Crystal  Symmetry  System  Theory  Remark  Result
Ca2AuIn  P4/mmm, tetragonal  -  TPSS  -  volume per atom 26.0 Å³/atom
SnSi3  Cm  +1.5% biaxial strain in the (001) plane  DFT (r2SCAN)  without LO-TO splitting  highest-frequency Γ mode without LO–TO splitting 474 1/cm